{"compound": "Cu₂MgSc", "space_group": "Fm-3m, #225", "system": "-2% equibiaxial strain in (111)", "method": "WC", "theoretical E_g [eV]": 0.0}
{"compound": "Cu₂InTa", "space_group": "Fm-3m, #225", "system": "+1% equibiaxial strain in (110)", "method": "vdW-DF3-opt1", "theoretical E_g [eV]": 0.0}
{"compound": "La₂PtSn₃", "space_group": "Imm2, #44", "method": "r2SCAN", "theoretical E_g [eV]": 0.0}
{"compound": "CaClNSr", "space_group": "R3m, #160", "method": "LDA", "theoretical E_g [eV]": 2.0}
{"compound": "BaBrS", "space_group": "Immm, #71", "method": "HSE06", "theoretical E_g [eV]": 3.4}
{"compound": "AuPS₂", "space_group": "Cm, #8", "system": "under uniaxial strain of +0.8% in the [001] direction", "method": "DD-RSH-CAM+SOC", "theoretical E_g [eV]": 1.0}
{"compound": "CHfMo", "space_group": "P31m, #157", "method": "HSE12", "theoretical E_g [eV]": 0.0}
{"compound": "CdF₆Si", "space_group": "R-3, #148", "system": "+2% equibiaxial strain in (10-10)", "method": "vdW-DF3-opt1", "theoretical E_g [eV]": 4.9}
{"compound": "H₆MnNa₃", "space_group": "R-3, #148", "system": "-3.6% biaxial (11-20) strain at constant perpendicular cell length", "method": "r2SCAN", "theoretical E_g [eV]": 0.5}
{"compound": "CsKO₆Ta₂", "space_group": "Fm-3m, #225", "method": "r2SCAN", "theoretical E_g [eV]": 2.4}
{"compound": "BeS₄TeZn₄", "space_group": "R3m, #160", "system": "under uniaxial strain of -1.2% in the [11-20] direction", "method": "HSE06", "theoretical E_g [eV]": 1.1}
{"compound": "FrAgF5", "space_group": "C2/m", "system": "+2% biaxial strain in the (010) plane", "method": "HSE06", "theoretical E_g [eV]": 0.0}